DFT results

1. dissociation of adsorbed CH3CH2OH into adsorbed CH3CHOH and H on PF3-precovered Mo(110) (3.6 PF3 per nm²), 1.12 nm² cell: harmonic transition-state theory on optB88-vdW//rev-vdW-DF2 (remark: the same calculation in rev-vdW-DF2 missed its lab check on clean surfaces' barriers) log10 of the forward rate constant in s⁻¹ (200 °C) 5.1, log10 of the forward rate constant in s⁻¹ (300 °C) 6.4, log10 of the forward rate constant in s⁻¹ (400 °C) 7.4, log10 of the backward rate constant in s⁻¹ (300 °C, per site at unit coverages) 4.5